{"formula": "Q³ α-cristobalite SiO2(101) surface (4.9 SiOH nm⁻²)", "case": "band of the Si-O stretch of OH bonded to Mg and Si (3 modes per cell) at the reacting site after the step Mg-O-H* + HfCl4 → Mg-O-HfCl3* + HCl (earlier: MgCp2 binds at O-H and loses Cp as CpH, then H2O replaces the grafted group's Cp with OH, releasing CpH), cell covering 1.6 square nanometres", "xc": "r2SCAN+rVV10", "remark": "such values missed their lab check in r2SCAN+rVV10; the product may have lower forms", "ω_harm (intensity-weighted mean) [1/cm]": 893, "harmonic freq. (deuterated, H → D) [1/cm]": 854}